Computed values

Within RPBE//r2SCAN+rVV10, the reaction HCl(g) → HCl(surface, split or whole) on OH/H-terminated GaN(101̄0) (OH on every top Ga, H on every top N) with 6.1 HCl nm⁻² adsorbed (surface unit cell of 0.99 nm²) (remark: not checked against measurements; a rebuilt layer, which a real surface needn't reach) is found to have a mean energy of reaction for building up this coverage from zero of -0.63 eV and a coverage-averaged reaction energy, 4.1 nm⁻² → this coverage of -0.54 eV.
Within r2SCAN+rVV10, the reaction Si-N + HCl → Si-Cl + H-N of one molecule with one Si-N bond in Si₄O₅N₂ in non-crystalline form (minimum encountered when sampling such bonds) (remark: this method missed its lab check on reaction energies; a learned potential made the glass) is found to have a ΔEr with respect to the isolated gas molecule and the empty glass host (exothermic if < 0) of -1.66 eV.
The band of the bend of OH bonded to Al (the higher in wavenumber of 2 such; one mode per cell) at the reacting site after the step O-H* + HfCl4 → O-HfCl3* + HCl on hydroxylated (11̄02) surface of α-Al₂O₃ at OH coverages of 4.1 nm⁻² (terminal) and 4.1 nm⁻² (bridging) (1.2 nm² supercell) was studied in PBEsol (remark: not checked against measurements; the product may have lower forms; less sure, as it couples to atoms that were held), where its infrared band strength per cell for out-of-plane polarisation equals 0.8 km/mol.
A Zn atom (bonded to 5 O; 3.55 Å from the defect) at an O vacancy (charge 0; the missing O was bonded to 1 In and 2 Ga; nearest metals Ga at 1.5 Å, Ga at 1.7 Å, In at 2.7 Å, Ga at 3.3 Å and Zn at 3.6 Å) in a-In–Ga–Zn–O with cation ratio In:Ga:Zn = 3:2:1 was studied in r2SCAN (remark: such values missed their lab check; a learned potential made the glass), where its ⁶⁷Zn quadrupole coupling constant (C_Q) equals 25.4 MHz and its asymmetry parameter η of the electric field gradient tensor equals 0.74.
Within r2SCAN, Si substituting for Mo at the coincidence interface of tetragonal MoSi2(110) with Si-terminated 3C-SiC(111) (substituting for Mo 1.4 Å from the interface plane, one antisite atom per 0.71 nm², matched at 4:9 surface cells, rotated by 0.1°, SiC strained by -2% and -2.3%) (remark: not checked against measurements; an idealized interface, with no sites tried inside the SiC) is found to have a solute segregation energy, referenced to a substitutional site in bulk MoSi₂ (negative values favour segregation) of -2.14 eV.
Within one-shot HSE06 on r2SCAN+rVV10 orbitals and geometries, a freestanding HfO₂ membrane with (110) faces and 6 cation layers, derived from the tetragonal P42/nmc polymorph (Miller indices referred to a 3.6 × 3.6 × 5.2 Å cell, 1 NH₃ adsorbed per 26 Å² surface cell on each side) (remark: not checked against measurements; it may have no barrier to the lower form; the bare film was held to its symmetry; sensitive to the arrangement of H; only metastable) is found to have an ionization energy shift with respect to the bare film (referenced to the bulk band edge, average of both faces) of -1.56 eV.
Within HSE06, a defect pair of F on the O site and In on the Sn site in rutile O₂Sn (P4₂/mnm) (charge state +1, total spin 1/2, point group approx. Cs) is found to have a sum of F atomic spin populations of 0.00 electrons, a sum of In atomic spin populations of -0.01 electrons, a sum of O atomic spin populations of 1.02 electrons and a sum of Sn atomic spin populations of -0.02 electrons.
Within r2SCAN, the RuAl(110)/O-terminated α-quartz SiO₂(0001) coincidence interface with W substituted on Ru sites (Ru-site substitutional solute 2.5 Å off the interface plane, 1 solute per 1.26 nm², 10:6 surface-cell ratio, 0° in-plane rotation, SiO₂ under 1.1% and -1% strain) (remark: not checked against measurements; an idealized interface, with no sites tried inside the SiO2; the partner has distorted; may not be fully relaxed; the host has moments that may be an artifact; the interface was relaxed in a higher electronic state) is found to have a solute segregation energy, referenced to a substitutional site in bulk RuAl (negative values favour segregation) of -2.56 eV.
Within ωB97M-V/C-PCM//B3LYP-D4, the oxidation of the Si–Ge bond in the SiGe cluster model Si(GeH₃)(OH)₂-GeH₃ by HO₂⁻ in water (stepwise oxidation mechanism, 4 additional explicit waters, etchant concentration 1 mol/L) (remark: this method missed its lab check; ωB97M-V's barriers for Ge and SiGe are far above those from measured etch rates) is found to have a Gibbs free energy barrier at 25 °C (largest rise from the reactants or any preceding minimum) of 36.0 kJ/mol and a log10 of the per-bond transition state theory rate in s⁻¹ at 25 °C in 1 M etchant of 6.5.
Within HSE06 on r2SCAN geometries, an H atom (of a hydroxyl; nearest O at 0.974 and 2.43 Å; its O has Ga at 1.92 Å (which has 4 O), In at 2.17 Å (5 O)) at interstitial H (charge -1; as a hydroxyl; nearest metals Ga at 2.4 Å, In at 2.7 Å, In at 2.8 Å, Ga at 3.0 Å and Ga at 3.1 Å) in amorphous oxide of In and Ga in the atomic ratio 1:1 (remark: such values missed their lab check, which had only other elements; a learned potential made the glass; it may ionize in a larger cell; metals trap two of the electrons, and in HSE06 such forms are almost never as stable as charge +1) is found to have a ²H quadrupole coupling constant C_Q of 0.278 MHz and an asymmetry parameter η of the electric field gradient tensor of 0.07.
SiF₃–OTi(OH)₃ in aqueous solution (starting species, no attack yet on the dash-marked bond) was studied in ωB97M-V/SMD//B3LYP-D4, where its Wiberg bond order (WBO) of the silicon–oxygen bond to the leaving group equals 0.87, its IAO charge on the central Si atom equals 2.13 e, its IAO partial charge of the leaving oxygen atom equals -0.95 e, its energy of the highest occupied molecular orbital equals -11.841 eV and its energy of the lowest unoccupied molecular orbital (which may be diffuse) equals 0.513 eV.
Within LDA, perovskite-type SrZrO₃ incorporating 1 In on the Zr sublattice and 1 H in the interstices per 8 formula units (stress-free P1 cell, most stable ordering found, pseudocubic frame with a ≤ b ≤ c) (remark: the same calculation in r2SCAN+rVV10 missed its lab check) is found to have a wavenumber of the soft transverse optical phonon polarised along a of 216 1/cm, an ω_soft (E ∥ b) of 218 1/cm, a soft phonon frequency for polarization along c of 119 1/cm, a relative contribution of the soft mode to the lattice dielectric constant along a of 0.21, a relative weight of the soft mode in the phonon part of the permittivity (E ∥ b) of 0.16 and a fraction of the c-axis ionic permittivity due to the soft mode of 0.14.
Pt on the Cd site in CdMg₃Te₄ (P4̄3m) (atomically ordered alloy) was studied in r2SCAN+rVV10, where its Q_Bader(Pt), q = -1 equals -0.40 e and its Q_Bader(Pt), q = -2 equals -0.86 e.
acidic Si–N hydrolysis (cluster: SiF₃-N(CH₃)SiH₃, model for: SiCN, etchant: aq. H₃O⁺) (3 additional explicit water molecules, 1 M etchant, associative mechanism) was studied in ωB97M-V/SMD//B3LYP-D4 (remark: this method missed its lab check; ωB97M-V's Si-N barriers are far below those from measured etch rates), where its Gibbs free energy barrier at 25 °C (largest rise from the reactants or any preceding minimum) equals 62.1 kJ/mol, its log10 of the per-bond transition state theory rate in s⁻¹ at 25 °C in 1 M etchant equals 1.9 and its log10 of the dilute-limit bimolecular TST rate constant per bond in M⁻¹ s⁻¹ at 25 °C equals 1.9.
Within HSE06 on r2SCAN geometries, phosphorus on the boron sublattice at the As-core 30° Shockley partial dislocation in AsB (F4̄3m) (Burgers vector 1/6⟨112⟩, line along ⟨110⟩, glide plane (111), core structure: glide set, with its core atoms paired along the line, one defect per 13.5 Å of line) (remark: the same calculation in r2SCAN missed its lab check in Si) is found to have a defect–dislocation binding energy at midgap EF, q = 0 at the core and q = +2 in the bulk, positive for attraction of 1.31 eV, a segregation energy to the dislocation for charge state +1, sign chosen so that positive means attraction of 1.05 eV and a segregation energy to the dislocation for charge state 0, sign chosen so that positive means attraction of 1.90 eV.
A defect pair of Y on the Zr site and a vacancy on the O sublattice in HfO₄Zr (Pc) (on the O sublattice with 1 Hf and 2 Zr neighbours, average bond length 2.11 Å, total magnetization 1 μB for q = 0 and 0 μB for q = -1, in a metastable structure at q = -1) was studied in r2SCAN (remark: the pair isn't bound at some charges; this method missed its lab check), where its (1-/0) acceptor level above the valence band equals 3.67 eV and its (1-/0) acceptor level below the conduction band equals 0.80 eV.
Within HSE06, B on C's site next to Ga on Si's site in 4H-SiC (P63mc) (4H polytype, charge -1, spin 1/2, on the hexagonal site of Si and the quasi-cubic site of C, about Cs symmetry, nucleus: B with 3 Si at 1.91 Å and 1 Ga at 2.12 Å, part of the defect and with the most spin) (remark: in a test radical the isotropic part was over 25% off the all-electron value) is found to have a boron-11 hyperfine tensor eigenvalue closest to zero of -10.3 MHz, an intermediate-magnitude principal value of A(¹¹B) of -10.8 MHz, a largest-magnitude principal value of the ¹¹B hyperfine tensor of 72.7 MHz and a part of the ¹¹B hyperfine constant a_iso due to core-electron spin polarization of -36.8 MHz.
Within r2SCAN+rVV10//rev-vdW-DF2, the reaction Ru(cymene)(tmm)* → Ru(CH2C(CH)CH2)(cymene)* + H* on Ru(0001) precovered with 1.9 tmm per nm² (1.59 nm² cell, cymene: p-cymene, tmm: trimethylenemethane) (remark: the same calculation in rev-vdW-DF2 missed its lab check on clean surfaces' barriers; the barrier may be too low, as DFT didn't follow the whole path; the clean surface's value is doubtful; it binds differently on the clean surface) is found to have a change in transition-state energy from the clean surface, with both energies relative to the gas of 0.68 eV.
the H₃O⁺-assisted cleavage of the Si–N bond of Si(OH)₃-N(SiH₃)₂ (a Si3N4 model cluster) by HF in water (1 M pre-complexed etchant, +3 explicit H2O, associative route) was studied in r2SCAN-D4/SMD//B3LYP-D4 (remark: this method missed its lab check), where its ΔG(separated reactants → reactant complex) at 25 °C equals 16.7 kJ/mol.
the reaction SiF2* → SiF* + F* on Pt(111) was studied in harmonic transition-state theory on RPBE//rev-vdW-DF2, where its log10 of the forward rate coefficient in s⁻¹ at 200 °C equals -5.7, its log10 of the forward rate coefficient in s⁻¹ at 300 °C equals -2.5, its log10 of the forward rate coefficient in s⁻¹ at 400 °C equals -0.3, its base-10 logarithm of the per-site reverse rate constant in s⁻¹ at 300 °C and unit coverages equals 12.2 and its log10 of the reactive sticking coefficient at 300 °C equals 0.0.
A Zn atom (bonded to 4 O at 1.89 to 2.09 Å) in amorphous oxide of In and Zn in the atomic ratio 5:1 (defect-free, melt-quenched sample 6) was studied in r2SCAN (remark: such values missed their lab check; a learned potential made the glass), where its ⁶⁷Zn quadrupole coupling constant (C_Q) equals -18.3 MHz and its asymmetry parameter η of the electric field gradient tensor equals 0.72.
Within HSE06 ΔSCF on r2SCAN+rVV10 geometries, an O atom (bonded to H and C) of intact adsorbed hexafluoroacetylacetone (enol) on GaAs(110) (clean surface) (surface coverage 0.74 nm⁻²) (remark: its lab check passed, but had no case like this) is found to have an O 1s binding energy (referenced to the vacuum level of the adsorbate-free surface, calibrated to one measured line) of 537.34 eV.
Pt on the Al site in wurtzite AlN (charge +2, spin 1/2, about Cs symmetry, nucleus: Pt with 4 N at 1.97 to 2.03 Å, part of the defect and with the most spin) was studied in HSE06 (remark: transition-metal guests' couplings missed their lab check; much of the isotropic part may be the PAW potential's error; the orbital term is left out, and may be large), where its ¹⁹⁵Pt hyperfine A-tensor eigenvalue closest to zero equals -274 MHz, its intermediate-magnitude principal value of the ¹⁹⁵Pt hyperfine tensor equals -881 MHz, its largest-magnitude principal value of the ¹⁹⁵Pt hyperfine tensor equals -1394 MHz and its ¹⁹⁵Pt isotropic hyperfine coupling, core-polarization part equals -687 MHz.
O diffusion along the coincidence interface of Rh(111) with TiN(001) (coincidence-site match of 16:11 surface cells, θ = 4.3°, TiN strain 2.4%, -0.8%) was studied in RPBE (remark: the same calculation in r2SCAN missed its lab check; an idealized interface), where its energy penalty for substitutional occupancy by O relative to its most stable state there equals 0.00 eV and its energy of O in the interstitial position above its ground-state configuration there equals 0.10 eV.
Within r2SCAN-D4/SMD//B3LYP-D4, the aqueous cleavage of the Si-O bond of Si(OH)3-OSO2OH (a cluster model of SiO2 in sulfuric acid) by H3PO4 with H3O⁺ (1 M pre-complexed etchant, +3 explicit H2O, associative route) (remark: this method missed its lab check; the change with temperature is unreliable) is found to have a log10 of the Eyring rate constant per bond (s⁻¹) at 80 °C and 1 M preassociated etchant of 6.2 and a log10 of the Eyring rate constant per bond (s⁻¹) at 160 °C and 1 M preassociated etchant of 6.1.
An O atom (bonded to 3 Ga; 2.48 Å from the defect) at an O vacancy holding one H (charge -1; as H on metal; the missing O was bonded to 2 In and 2 Ga; nearest metals In at 1.6 Å, In at 2.1 Å, Ga at 2.2 Å, Ga at 2.3 Å and Zn at 3.4 Å) in a-In–Ga–Zn–O with cation ratio In:Ga:Zn = 2:3:1 was studied in HSE06 on r2SCAN geometries (remark: such values missed their lab check; a learned potential made the glass; metals trap two of the electrons, and in HSE06 such forms are almost never as stable as charge +1), where its ¹⁷O quadrupole coupling C_Q (eQV_zz/h) equals 4.76 MHz.
Within RPBE on rescaled r2SCAN geometries, a substrate-free layer, 1.14 nm thick, parallel to the (001) plane of PTa (I4₁md) (8 atomic layers thick, inequivalent surfaces, Ta-terminated top covered by an ordered hydrogen overlayer at 9 atoms nm⁻², T = 300 K, current ∥ the more conductive in-plane ⟨100⟩ axis) (remark: not checked against measurements) is found to have a ballistic conductance divided by width (Gb/W) of 6.70 G₀/nm, a ballistic conductance per unit area of 0.452 ×10¹⁵ S/m², a ballistic conductance per unit area normalised by its bulk value of 8.97 and a ratio of electrical conductivity to that of the bulk for a common constant relaxation time of 6.87.
Within r2SCAN+rVV10, a neutral Se atom on Ge's site in chlorine-passivated germanium (110) surface (surface cell area 1.36 nm²) (remark: this method missed its lab check; includes the strain of a crowded layer) is found to have an energy change on moving the atom from the sixth layer to the top layer of -0.90 eV, an E(layer 4) − E(layer 6) of -0.09 eV and a surface segregation energy, layer 6 to layer 1, with the Cl on the top-layer site desorbed as ½ Cl₂ (negative if favorable) of -0.12 eV.
Within r2SCAN, an O atom (bonded to 4 Zn; 3.30 Å from the defect) at interstitial H (charge -1; as a hydroxyl; nearest metals Zn at 2.6 Å, Zn at 2.6 Å, Zn at 2.6 Å, Ga at 2.7 Å and Zn at 2.7 Å) in a-In–Ga–Zn–O with cation ratio In:Ga:Zn = 1:3:6 (remark: such values missed their lab check; a learned potential made the glass; metals trap two of the electrons, and in HSE06 such forms are almost never as stable as charge +1; includes a lasting rearrangement of the glass) is found to have a ¹⁷O quadrupole coupling C_Q (eQV_zz/h) of -2.31 MHz and an asymmetry parameter η of the electric field gradient tensor of 0.66.
Within r2SCAN+rVV10, the reaction La-O + HCl → La-Cl + H-O of one molecule with one La-O bond in La₂Si₂O₇ in non-crystalline form (one representative 2.46 Å bond, the attacked lanthanum having 6 O neighbours and the leaving O having 1 Si and 2 La neighbours at 120° and 132° from the bond, in the reacted configuration) (remark: a learned potential made the glass; other bonds change too; the molecule falls apart with no barrier) is found to have a partial charge of the attacked lanthanum from Bader analysis of 2.24 e, a leaving O Bader charge of -1.47 e, a Bader effective charge of the Cl atom originating from the molecule of -0.72 e and a net Bader charge on the transferring H of 0.64 e.
Within HSE06 on r2SCAN geometries, an O atom (bonded to 3 In; 2.97 Å from the defect) at interstitial H (charge -1; as H on metal; nearest metals In at 1.8 Å, Ga at 2.3 Å, In at 2.9 Å, In at 2.9 Å and In at 3.7 Å) in a-In–Ga–Zn–O with cation ratio In:Ga:Zn = 10:1:1 (remark: such values missed their lab check; a learned potential made the glass; usually not the lowest form at this charge) is found to have a ¹⁷O quadrupole coupling C_Q (eQV_zz/h) of 4.72 MHz.
Within r2SCAN, polar orthorhombic (Pca21) ZrO2 with Sc on 6.25% of the cation sites and H on 3.12% of the anion sites (stress-free, one quasi-random Zr30Sc2O62H2 cell, single domain, axis 1 the long one and 3 along the polarization as counted from fluorite) (remark: not checked against measurements) is found to have a C44 of 82 GPa, a C55 of 81 GPa and a C66 of 115 GPa.